1. BaLaFeSnO6 (Pc), ferromagnetic (001) planes stacked antiferromagnetically: AM05+U (remark: doubtful: it includes the strain energy of another functional's geometry) E − EFM (reference started ferromagnetic) -24.23 meV per Fe atom
2. HfFeH (Pmma): SevenNet-l3i5 (machine-learned potential) volume 10.9 Å³ per atom
3. V6WRu (P4/mmm): SevenNet-0 (machine-learned potential) ΔEf -0.23 eV/atom
4. Pt6Cu8SnPb (P-1), (001) in-plane biaxial strain of -0.5%: PET-OMat-S (machine-learned potential) volume 14.7 Å³ per atom
5. BaAg2SiSe2Te2 (Fmm2), under uniaxial strain of +3% in the [001] direction: DFT (r2SCAN) volume 29.7 Å³ per atom
6. CH7P7Se4 (Pc): r2SCAN+D3(BJ) hole effective mass (harmonic mean over directions) 1.568 m0
7. GaAl5P6 (P31m), +1% strain along [11-20], no Poisson relaxation: DFT (PBEsol) static k value 11.0
8. Co2MnPd (P4/nmm): hybrid DFT (HSE06) magnetization M 1.89 μB per atom
9. Zr5N4 (R-3m): PET-OMat-S (machine-learned potential) volume 13.5 Å³ per atom
10. AlBAs2 (R3m): DFT (r2SCAN) elastic stiffness c33 237.3 GPa, elastic stiffness c44 52.94 GPa, Poisson's ratio (Voigt–Reuss–Hill average) 0.225, Vickers hardness (empirical model) 9.541 GPa, isotropic aggregate VP 6.455 km s⁻¹, transverse elastic wave velocity in the polycrystal 3.844 km s⁻¹
11. Pd8Sn2Bi (C2/m), -1.6% uniaxial strain along [100]: DFT (PBEsol) N(E) within ~0.4 eV of EF 0.474 states/eV per atom, strain energy Es 1.184 meV per atom, longitudinal stress in uniaxial tension (+) or compression (−) -1.347 GPa
12. C2H8CdI2N4Te2 (P2_1/c): SG4 hole effective mass (harmonic mean over directions) 2.255 m0
13. V5RuGe2 (P-4m2): DFT (r2SCAN) cell parameter a 4.706 Å, cell length c 4.758 Å, crystal density 7.895 g/cc, average nearest-neighbor distance ⟨dNN⟩ 2.420 Å, d_min(Ge–first shell) 2.619 Å, first-shell Ge bond distance (max.) 2.693 Å
14. SrPtCuGa2 (P4/nmm): OFR2 (remark: doubtful) N(E) within ~0.2 eV of EF 0.484 states/eV per atom
15. MgGeZnSe3 (P3m1): r2SCANh theoretical band gap 0.65 eV
16. Cd4MnPd5 (P4/mmm): SevenNet-l3i5 (machine-learned potential) (remark: not the ground state; without LO-TO splitting) highest-frequency Γ mode without LO–TO splitting 230 cm^-1